Calculated properties

Mg2La3In (P4/mmm, tetragonal) was studied in PBEsol, where its electrical resistivity at 300 K equals 94.9 uOhm cm.
Within r2SCAN, Ti2InGa (P4/mmm, tetragonal) (on the lattice of Ti2InAl) is found to have an electrical resistivity at 300 K of 18.9 uOhm cm.